Crystal & Symmetry & Case & Functional & Strain-induced change in total energy [meV atom⁻¹] & Average in-plane normal stress (+ tensile, − compressive) [GPa] \\
\hline
In$_{2}$GaAlAs$_{4}$ & #6 & (100) biaxial strain, ε = +1.5% & DFT-PBE & 4.176 & 1.748 \\
NaBiS2 & R-3m & -1.6% biaxial strain in the (0001) plane & DFT-PBE & 3.942 & -1.555 \\
ZrSi2O6 & C222 & +1.2% biaxial strain in the (001) plane & rigid-ion Morse (force field) & 1.321 & 0.992 \\
beta-quartz SiO$_{2}$ & - & (0001) biaxial strain, ε = -2.4% & DFT-r2SCAN & 7.509 & -3.657 \\